Calculated properties

| Crystal | Space group | Functional | Result |
|---|---|---|---|
| orthorhombic niobium oxytrifluoride | Cmcm | r2SCAN + spin-orbit coupling | hole-band spin splitting 0.00 meV; spin-splitting parameter α of the valence band 0.00 eV Å; spin splitting ΔCB 0.00 meV; conduction-band spin-splitting coefficient α 0.00 eV Å |
| CH8N3O4PS | C2/c | r2SCAN + spin-orbit coupling | hole-band spin splitting 0.00 meV; spin-splitting parameter α of the valence band 0.00 eV Å; spin splitting ΔCB 0.00 meV; conduction-band spin-splitting coefficient α 0.00 eV Å |
| rhombohedral Ba3ScRhO6 | R-3c | r2SCAN + spin-orbit coupling | hole-band spin splitting 0.00 meV; spin-splitting parameter α of the valence band 0.00 eV Å; spin splitting ΔCB 0.00 meV; conduction-band spin-splitting coefficient α 0.00 eV Å |
| monoclinic C5H4Cl2Cu3N3 | P2_1/m | r2SCAN + spin-orbit coupling | hole-band spin splitting 0.00 meV; spin-splitting parameter α of the valence band 0.00 eV Å; spin splitting ΔCB 0.00 meV; conduction-band spin-splitting coefficient α 0.00 eV Å |
| trigonal Ba2HgZnO2Se2 | P3m1 | r2SCAN + spin-orbit coupling | hole-band spin splitting 0.00 meV; spin splitting ΔCB 0.00 meV; conduction-band spin-splitting coefficient α 0.27 eV Å |
| tetragonal Ca4AsNSe | I4mm | r2SCAN + spin-orbit coupling | hole-band spin splitting 0.00 meV; spin splitting ΔCB 0.00 meV |
| monoclinic K2N2Se | C2/c | r2SCAN + spin-orbit coupling | hole-band spin splitting 0.00 meV; spin-splitting parameter α of the valence band 0.00 eV Å; spin splitting ΔCB 0.00 meV; conduction-band spin-splitting coefficient α 0.00 eV Å |
| monoclinic CuBS2 | P2_1 | r2SCAN + spin-orbit coupling | hole-band spin splitting 25 meV; spin splitting ΔCB 7 meV |
| rhombohedral CsTl2AlF6 | R-3m | r2SCAN + spin-orbit coupling | hole-band spin splitting 0.00 meV; spin-splitting parameter α of the valence band 0.00 eV Å; spin splitting ΔCB 0.00 meV; conduction-band spin-splitting coefficient α 0.00 eV Å |
| triclinic C8H10Br2CdN6O2 | P-1 | r2SCAN + spin-orbit coupling | hole-band spin splitting 0.00 meV; spin-splitting parameter α of the valence band 0.00 eV Å; spin splitting ΔCB 0.00 meV; conduction-band spin-splitting coefficient α 0.00 eV Å |
| orthorhombic Al3Te3I | Pnma | r2SCAN + spin-orbit coupling | hole-band spin splitting 0.00 meV; spin-splitting parameter α of the valence band 0.00 eV Å; spin splitting ΔCB 0.00 meV; conduction-band spin-splitting coefficient α 0.00 eV Å |
| tetragonal CsHBr2 | I4/mcm | r2SCAN + spin-orbit coupling | hole-band spin splitting 0.00 meV; spin-splitting parameter α of the valence band 0.00 eV Å; spin splitting ΔCB 0.00 meV; conduction-band spin-splitting coefficient α 0.00 eV Å |